LiRbF2 (C2/c, No. 15), under uniaxial strain of -1% in the [100] direction / GGA-PBEsol / maximum first-shell Li–neighbour separation r_max 1.881 Å / average strain perpendicular to the loading direction 0.280 %